intermetallic Li6YLuBi4 [C2/m, no. 12] | r²SCAN | mean distance from the Bi site to its 10 nearest neighbours: 3.063 Å